First-principles data

Rh3BSn (I4/mcm, no. 140) was studied in PET-OMAD-S (machine-learned potential), where its lowest q = 0 optical phonon frequency ν_opt (minus sign if imaginary) equals 74.81 cm⁻¹.

Within PET-OMat-S (machine-learned potential), Mg4Zr5 (I4/mmm) is found to have a lowest q = 0 optical phonon frequency ν_opt (minus sign if imaginary) of 95.28 cm⁻¹.

Ca3Ni4In4 (I-43m, no. 217) was studied in DFT-PBEsol, where its lowest q = 0 optical phonon frequency ν_opt (minus sign if imaginary) equals 52.04 cm⁻¹.

Within MEAM (force field), Co2Pt3 (I4/mmm, no. 139) is found to have a lowest q = 0 optical phonon frequency ν_opt (minus sign if imaginary) of 81.36 cm⁻¹.

Within PET-OMAD-S (machine-learned potential), SrAgIn (P-62m, no. 189) is found to have a lowest q = 0 optical phonon frequency ν_opt (minus sign if imaginary) of 57.10 cm⁻¹.

Within SevenNet-0 (machine-learned potential), CoNi3Cu3 (R3m) is found to have a lowest q = 0 optical phonon frequency ν_opt (minus sign if imaginary) of 45.39 cm⁻¹.

Within DFT-PBEsol, Ca2PdIn (P4/mmm, no. 123) is found to have a lowest q = 0 optical phonon frequency ν_opt (minus sign if imaginary) of 69.56 cm⁻¹.

MgSc2MnO6 (R-3) was studied in CHGNet 0.3.0 (machine-learned potential), where its lowest q = 0 optical phonon frequency ν_opt (minus sign if imaginary) equals 186.3 cm⁻¹.